Compound & Space group & Functional & θ$_{D}$ from the mean sound velocity [K] \\
\hline
PbMg4Te3Se2 & C2/m & PET-OMAD-S (machine-learned potential) & 266.0 \\
Mg$_{2}$TaN$_{3}$ & C2/m, No. 12 & PET-MAD-S 1.6+D3(BJ) (machine-learned potential) & 691.0 \\